WC-type HfN by PET-OMAD-S (machine-learned potential) → ΔE (vs. P63/mmc phase) 314.9 meV atom⁻¹
wurtzite AlN by DFT-r2SCAN → ΔE (vs. P63/mmc phase) -120.0 meV atom⁻¹
3C-SiC by PET-MAD-S 1.6 (machine-learned potential) (remark: doubtful: it includes the strain energy of another functional's geometry) → ΔE (vs. P63/mmc phase) -547.5 meV atom⁻¹
tetragonal SrTiO₃ (#140) by SCAN (remark: doubtful: it includes the strain energy of another functional's geometry) → ΔE (vs. P63/mmc phase) -47.69 meV atom⁻¹